DFT results

Calculations on one Ar atom in amorphous ZrSiO4 network (guest in the most stable position of one cell, its centre 2.42 Å from the nearest atom of the empty glass, nearest guest–host pair Ar–O at 2.74 Å) with r2SCAN on r2SCAN+rVV10 geometries (remark: not checked against measurements; a learned potential made the glass) yield a solution energy (from the free gas, negative if bound) of 0.55 eV.
Calculations on a Li dopant on a Si site in Ni3Si (Pm-3m, No. 221) (chemical potentials bounded by the elemental phases or spontaneous vacancy formation, competing compounds not considered) with RPBE on r2SCAN geometries (remark: not checked against measurements) yield a solution energy (Ni-rich, Li from bulk Li) of 0.10 eV and a solution energy (Si-rich, Li from bulk Li) of 1.80 eV.